{"compound": "Au2AgIn2Sn", "space_group": "P-4m2, no. 115", "system": "(001)-plane biaxial strain: -2.25%, cell clamped out of plane", "method": "HSE06 hybrid DFT", "remark": "without LO-TO splitting", "highest zone-center phonon [cm-1]": 162}
{"compound": "In2Ga5As6Sb", "space_group": "R3m, no. 160", "method": "PET-OMAD-S (machine-learned potential)", "remark": "without LO-TO splitting", "highest zone-center phonon [cm-1]": 258}
{"compound": "TiMnRhPb", "space_group": "F-43m, no. 216", "method": "HSE06 hybrid DFT", "remark": "without LO-TO splitting", "highest zone-center phonon [cm-1]": 240}
{"compound": "NiSi2", "space_group": "Fm-3m, no. 225", "system": "+0.75% (110) biaxial strain", "method": "GFN1-xTB (tight binding)", "remark": "without LO-TO splitting", "highest zone-center phonon [cm-1]": 196}